{"compound": "Sn2CdTe3", "space_group": "I4/mmm", "method": "hybrid DFT (HSE06)", "calculated energy gap [eV]": 0.0}